Computed values

With LDA, we obtain for PbCoMn₂ [F4̄3m] (lattice parameters set to Mn₂CoGe values) (remark: doubtful) a DOS within ~0.2 eV of EF of 1.267 states/eV per atom, a Fermi velocity averaged over the Fermi surface of 1.042 10⁵ m/s, a spin polarization near the Fermi level of 66.96 % and a largest local magnetic moment (spin contribution) of 2.796 Bohr magnetons. Calculations on HgAg₂SiSe₄ [Pmn2₁] with SevenNet-0 (machine-learned potential) yield a bulk modulus K of 43 GPa. With MACE-MPA-0+D3(BJ) (machine-learned potential), we obtain for NbCu₃O₄ [I4̄2m] a lowest optical-branch frequency at the BZ center (negative for an imaginary mode) of -53.05 cm⁻¹. Calculations on CaAgTe2 [P4/mmm] (on the lattice of CaAgSe2) with r2SCAN yield a DOS within ~0.2 eV of EF of 0.385 states/eV per atom and a Fermi velocity averaged over the Fermi surface of 6.225 10⁵ m/s. Calculations on Ga₃Tl₃Se₄Te₂ [Cm] with r²SCAN+D3(BJ) yield an average distance from the Tl site to its 4 nearest neighbors of 2.769 angstrom. With rev-vdW-DF2, we obtain for hafnium diselenide (HfSe₂) [Pa3̄] a polycrystalline shear modulus in the Voigt-Reuss-Hill approximation of 33.79 GPa, an isotropic Young's modulus in the Voigt–Reuss–Hill (VRH) scheme of 90.20 GPa, a ΔE relative to Pnma of 93.21 meV atom⁻¹, a VRH Poisson's ratio of 0.335, a speed of sound (longitudinal, polycrystalline) of 4.151 km/s and a transverse acoustic velocity vT in polycrystalline form of 2.068 km/s. Calculations on IrRu5 [Cmmm] (-3% biaxial strain in the (001) plane) with r2SCAN yield a length of lattice vector a of 3.687 angstrom, a length of lattice vector b of 11.05 angstrom, a c lattice constant of 3.907 angstrom, a crystallographic density Dx of 14.55 g/cm3, an average nearest-neighbor distance ⟨dNN⟩ of 2.597 angstrom and a d_min(Ru–first shell) of 2.582 angstrom. Calculations on B2 ScAg ((001) biaxial strain, ε = +1%) with PET-OMat-S (machine-learned potential) yield a lowest optical-branch frequency at the BZ center (negative for an imaginary mode) of 155.8 cm⁻¹.